Cl solute at the Σ13 (320)/[001] symmetrical tilt grain boundary of fcc Cu, 1 solute atom per 0.69 nm² by r²SCAN (remark: not checked against measurements) -> segregation energy to the free surface, referenced to a substitutional solute in bulk Cu, most favourable site on either fracture surface (negative favours segregation) -4.16 eV